{"compound": "C6H4ClCu2N5", "space_group": "Cc", "method": "r2SCAN+rVV10", "electrons per atom (filled shells, H 1s)": 0.6, "band centre from the valence band top (filled shells, H 1s) [eV]": -7.10, "electrons per atom (filled shells, Cl 3p)": 5.7, "band centre from the valence band top (filled shells, Cl 3p) [eV]": -3.48}